Sr₂PtZn₃Ga₄ (space group No. 115)
functional: PET-OMat-S (machine-learned potential)
cell volume per atom: 20.9 Å³ per atom

Zr₂CdN (space group No. 63)
functional: PBEsol
lowest ω_opt(Γ) (< 0 if imaginary): 64.06 cm-1

CaCd (space group No. 62), on the lattice of CaZn
functional: MACE-MPA-0 (machine-learned potential)
bulk elastic modulus: 42 GPa

SrZnGe₂O₆ (space group No. 148)
functional: HSE06
lattice parameter along the a axis: 5.042 Å
unit-cell parameter c: 18.00 Å
crystallographic density D_x: 4.958 g/cc
mean NN distance: 1.957 Å

NaNbO₃ (space group No. 99)
functional: rSCAN
remark: doubtful: it includes the strain energy of another functional's geometry
enthalpy of formation: -2.75 eV atom⁻¹
experiment: NaNbO3 (orthorhombic, Pbcm): formation enthalpy -1287 kJ/mol (298 K)

Pd₄Ni₃Ga (space group No. 139)
functional: MACE-MPA-0 (machine-learned potential)
remark: without LO-TO splitting
highest phonon wavenumber at q = 0 (without LO–TO splitting): 220 cm-1

ZrPtS₄ (space group No. 10), +1% uniaxial strain along [001]
functional: rSCAN
electron effective mass: 0.45 m0

CaPdRuGe2 (space group I-4m2)
functional: PBEsol
lattice parameter along the a axis: 4.128 Å
unit-cell parameter c: 10.47 Å
crystallographic density D_x: 7.316 g/cc
mean NN distance: 2.599 Å

Y3IrZn2 (space group P4/mmm)
functional: r2SCAN+rVV10
density of electronic states g(E) within roughly 0.2 eV on either side of the Fermi level: 0.619 states/eV per atom

C14H4Se12 (space group P-1), on the lattice of C14H4S12
functional: r2SCAN+D3(BJ)
mean NN distance: 1.484 Å
⟨d⟩ from the Se site to its 2 NNs: 1.884 Å

CsScS₂ (space group No. 166)
functional: AK13
hole effective mass (harmonic mean over directions): 0.867 m0

Mn₂HgS₂Te (space group No. 119)
functional: LDA
remark: not the ground state
theoretical bandgap: 0.00 eV

VHfS2Se2 (space group C2/m)
functional: SCAN+rVV10
remark: doubtful: it includes the strain energy of another functional's geometry
enthalpy of formation: -1.25 eV atom⁻¹

SrNiCoSn₂ (space group No. 129), -0.5% biaxial strain in the (001) plane
functional: CHGNet 0.3.0 (machine-learned potential)
cell volume per atom: 20.8 Å³ per atom

Hf₂CrNi (space group No. 123)
functional: r2SCAN+SOC
magnetization M: 0.38 μB per atom

3R-AgInO₂, -1% biaxial strain in the (11-20) plane
functional: GAM
strain energy: 2.355 meV per atom
mean in-plane stress σ_∥ (positive = tensile): -2.200 GPa

PbTiAs₂O₈ (space group No. 12), +1.5% biaxial strain in the (010) plane
functional: HSE06
cell volume per atom: 14.6 Å³ per atom

TiMoN2 (space group P63/mmc), +0.75% shear strain between [1-100] and [0001]
functional: r2SCAN
density of electronic states g(E) within roughly 0.2 eV on either side of the Fermi level: 0.424 states/eV per atom
strain energy: 0.387 meV per atom
shear stress τ: 1.656 GPa

NaSrPbNbO6 (space group F-43m)
functional: PBEsol
enthalpy of formation: -2.10 eV atom⁻¹

PdAg₂Se (space group No. 63), -1.5% biaxial strain in the (001) plane
functional: r2SCAN
lattice parameter along the a axis: 8.035 Å
b-axis length: 6.139 Å
unit-cell parameter c: 5.979 Å
crystallographic density D_x: 9.034 g/cc
mean NN distance: 2.534 Å
shortest Pd nearest-neighbour distance: 2.432 Å

Ag₇Cu₂ (space group No. 139)
functional: LDA
density of electronic states g(E) within roughly 0.2 eV on either side of the Fermi level: 0.266 states/eV per atom

SnSeTe, sheet, +3% biaxial strain in its plane
functional: rev-vdW-DF2
strain energy: 11.99 meV per atom
average in-plane stress (tensile positive): 2.526 N/m

Cd4Zn2Se5Te (space group P3m1)
functional: WC
remark: doubtful: it includes the strain energy of another functional's geometry
enthalpy of formation: -0.52 eV atom⁻¹

Nb₅W (space group No. 123)
functional: PBEsol
cell volume per atom: 17.1 Å³ per atom

HfZr₂S₃Se₃ (space group No. 146)
functional: MS1
hole effective mass (harmonic mean over directions): 0.380 m0

Ga3AlSb4 (space group Amm2)
functional: B3LYP
theoretical bandgap: 1.17 eV

In₅Ga₂BN₈ (space group No. 156)
functional: HSE06
theoretical direct band gap: 0.780 eV

Zn2Ga2S2Se3 (space group P-3m1)
functional: LDA
hole effective mass (harmonic mean over directions): 0.428 m0

TiCuB (space group P-3m1), +3% biaxial strain in the (0001) plane
functional: PET-MAD-S 1.6 (machine-learned potential)
cell volume per atom: 12.0 Å³ per atom

MgZn2 (space group C2/c), +1.5% biaxial strain in the (001) plane, other dimensions held
functional: r2SCAN
density of electronic states g(E) within roughly 0.2 eV on either side of the Fermi level: 0.253 states/eV per atom

Cd₃Pb₂Se₃TeS (space group No. 8)
functional: PBEsol
remark: doubtful
electron effective mass: 0.34 m0

CrRh₄NiAl₂ (space group No. 123)
functional: r2SCAN
remark: doubtful
cell volume per atom: 13.2 Å³ per atom